Calculated properties

the gas-phase dissociative ionization e⁻ + CF3CH=CHF → CHFCHCF2 + F⁺ + 2 e⁻, parent molecule: (E)-1,3,3,3-tetrafluoropropene by CCSD(T)//ωB97X-D3(BJ) → 0 K thermochemical limit for the reaction 22.36 eV
V-phase AlSc<sub>2</sub>Si<sub>2</sub>, r²SCAN geometry by r2SCAN + Boltzmann transport with a constant relaxation time (remark: this method missed its lab check on Hall coefficients for a constant mean free path) → weak-field ordinary Hall coefficient at 295 K with the magnetic field along the a axis 4.67 ×10⁻¹⁰ m³/C, initial slope dρ_H/dB of the ordinary Hall resistivity at 295 K for B ∥ c (negative if electron-like) -4.22 ×10⁻¹⁰ m³/C, low-field ordinary Hall constant at 295 K, averaged over field directions (positive if hole-like) 1.70 ×10⁻¹⁰ m³/C
bare copper(111), reaction triazole → C2H2N3* + H* (by C-H scission; triazole = 1,2,4-triazole), 0.88 nm² of surface per supercell by r2SCAN+rVV10 (remark: this method missed its lab check on barriers) → ΔE‡ (from the adsorbed state) 1.10 eV, transition-state level, with the zero of energy at the separated reactants 0.15 eV
clean tetragonal SrTiO<sub>3</sub>(001) with SrO as the outermost layer, etch step *Sr + *OH + HF(g) → *Sr-F + H2O(g) (HF turning OH into H2O, with its F going to Sr; once the site has reacted with 1 HF), periodic surface cell, 1.21 nm² in area by r2SCAN+rVV10 → equilibrium length of the newly formed Sr-F bond in the optimized product structure 2.38 Å
t-Hf<sub>0.5</sub>Zr<sub>0.5</sub>O<sub>2</sub> (space group P42/nmc) co-doped with 3.12% Y and 3.12% Sc on cation sites plus 1.56% compensating V_O per O site, fully relaxed, single Hf<sub>15</sub>Zr<sub>15</sub>YScO<sub>63</sub> SQS by DFT-HSE06 (remark: not checked against measurements) → theoretical band gap E<sub>g</sub> (counting any defect levels) 5.73 eV
silicon in Fd-3m, no. 227, interstitial Cu at the 90° Shockley partial, Burgers vector 1/6⟨112⟩, line along ⟨110⟩, glide plane (111), core structure: glide set, with the double-period reconstruction, one defect per 15.4 Å of line by HSE06 on r2SCAN geometries (remark: the same calculation in r2SCAN missed its lab check) → E<sub>b</sub> to the dislocation (E<sub>b</sub> > 0 attractive), E<sub>F</sub> − E<sub>VBM</sub> = 0.09 eV 0.38 eV, E<sub>b</sub> to the dislocation (E<sub>b</sub> > 0 attractive), E<sub>F</sub> − E<sub>VBM</sub> = 0.97 eV 0.39 eV
amorphous 1:1:4 indium-gallium-zinc oxide, Zn atom (neighbours O at 1.93, 1.96 and 1.97 Å; H at 1.80 Å; nearest metal Zn at 2.88 Å; 1.8 Å from the defect) at an O vacancy holding two H (charge +1; as two H on metals; the missing O was bonded to 1 In and 3 Zn; nearest metals Zn at 1.8 Å, Zn at 1.9 Å, Zn at 2.1 Å, In at 2.6 Å and Ga at 3.2 Å) by HSE06 on r2SCAN geometries (remark: a learned potential made the glass; this form is never the stable one in HSE06) → local s spin magnetization inside the PAW sphere 0.004 electrons, p-orbital spin population in the atom's PAW sphere 0.017 electrons, d spin density integrated over the atom's PAW sphere 0.015 electrons
alumina in R-3c, no. 167, corundum lattice, balanced biaxial tensile strain parallel to (11-20), unconstrained out of plane by DFT-r2SCAN (remark: past the first instability in r2SCAN) → Al-O bond length (most elongated bond) under a biaxial strain of 10% 2.254 Å, Al-O bond length (most elongated bond) under a biaxial strain of 12% 2.357 Å, Al-O bond length (most elongated bond) under a biaxial strain of 14% 2.469 Å, Al-O bond length (most elongated bond) under a biaxial strain of 16% 2.577 Å
clean (001) surface of C54-type TiSi<sub>2</sub>, reaction SiMe3(NMe2) → SiMe3* + NMe2* (with further changes of bonds; SiMe3(NMe2) = (dimethylamino)trimethylsilane), 1.57 nm² surface unit cell, gas-phase pressure of 10 Pa by transition-state theory on optB88-vdW//r2SCAN+rVV10 (remark: r2SCAN+rVV10 missed its lab check on sticking probabilities; includes a rearrangement of the surface; other bonds change too; the product can fall back, so it assumes a further step that takes 1 s; the slab has a lower form) → log10 of the net rate per site in s⁻¹ at 150 °C, ignoring competing reactions -2.2, log10 of the net rate per site in s⁻¹ at 250 °C, ignoring competing reactions -2.6, log10 of the net rate per site in s⁻¹ at 350 °C, ignoring competing reactions -4.2, log10 of the net rate per site in s⁻¹ at 450 °C, ignoring competing reactions -5.6
cubic diamond (carbon), pair made of a substitutional boron atom and a substitutional boron atom, most favourable atomic arrangement for each defect charge by DFT-HSE06 → acceptor ionization energy (0/−1) 1.35 eV, d(E<sub>T</sub> − E<sub>V</sub>)/dp, 0/-1 level -3 meV/GPa, rate of change with pressure of E<sub>C</sub> − E<sub>T</sub> for the (0/-1) level 8 meV/GPa
HfSiO<sub>4</sub>/Si(001) interface, O atom (bonded to 2 Si at 1.63 to 1.66 Å with an angle of 141°; 5.4 Å into the amorphous HfSiO4 from the interface) in a stack by r2SCAN ΔSCF on HSE06 geometries (remark: atoms' shifts narrowly missed their lab check; one small model of the interface) → O 1s chemical shift from the average binding energy in the bulk-like region of the amorphous HfSiO<sub>4</sub> -0.05 eV
non-crystalline InGaZnO<sub>4</sub>, Zn atom (bonded to 4 O; 2.44 Å from the defect) at interstitial H (charge -1; as a hydroxyl; nearest metals Zn at 2.3 Å, In at 2.4 Å, Zn at 2.4 Å, Zn at 2.5 Å and Zn at 2.8 Å) by DFT-r2SCAN (remark: not checked against measurements; a learned potential made the glass; it may ionize in a larger cell; metals trap two of the electrons, and in HSE06 such forms are almost never as stable as charge +1; includes a lasting rearrangement of the glass; without the cell's charged background, about 0.2 eV higher per unit of positive charge; with the core hole its sign may differ) → ΔE<sub>B</sub>(Zn 1s, initial state) with respect to the pristine-film Zn average 0.09 eV, initial-state ΔBE(Zn 1s) vs. the same atom without the defect 0.52 eV
amorphous SiO<sub>2</sub> with a surface Si-CH<sub>3</sub> density of 4.1 nm⁻², F atom (in CHF2; bonded to C; one of 2 alike) of reacted CF2 (turned into CHF2 (with H from the slab, on C)), adsorbed at an areal density of 0.69/nm² by r2SCAN+rVV10 (remark: one small patch, and a learned potential made the glass; other products may be lower) → internuclear distance of the fluorine-carbon bond 1.37 Å, perpendicular height above the outermost heavy atom of the adsorbate-free substrate 0.6 Å
gas-phase reaction Sn(NMe2)(OH)3 → Sn(NMe2)(OH)2 + OH by PBE0-D3(BJ) → r(Sn-O), leaving ligand, reactant geometry 1.958 Å, total WMBO to the leaving ligand 0.72, relaxed force constant of the dissociating bond 329 N/m, q<sub>Bader</sub>(leaving ligand) in the reactant -0.63 e, ΔE<sub>elec</sub> for dissociation into unrelaxed fragments 370 kJ/mol
gaseous Ni(PF3)4, name: tetrakis(trifluorophosphine)nickel by binary-encounter-Bethe (BEB) theory on Hartree-Fock orbitals with an ωB97M-V threshold (remark: not checked against measurements; its ionization threshold is unsure; Hartree-Fock's electronic state may differ from DFT's) → total electron ionization cross section at 70 eV 19.8 Å², total electron ionization cross section at 100 eV 21.8 Å², total electron ionization cross section at 200 eV 20.8 Å², total electron ionization cross section at 500 eV 14.2 Å², total electron ionization cross section at 1000 eV 9.19 Å²
tetragonal magnesium fluoride, aluminum in an interstitial position by r2SCAN with HSE06 band edges (remark: a lower state may be missing; an unsure finite-size correction) → no-phonon line energy for hole trapping by the defect in charge state +1 6.25 eV, Franck-Condon shift d<sub>FC</sub> for capture of a hole by a center of charge +1 2.05 eV, mean phonon energy ħω for hole capture at q = +1 61 meV, Huang–Rhys factor (lower bound) for hole capture in the +1 charge state 33.7, classical NMP hole-capture barrier (initial charge state +1) 2.15 eV, emission FWHM at 300 K for hole capture in charge state +1 0.92 eV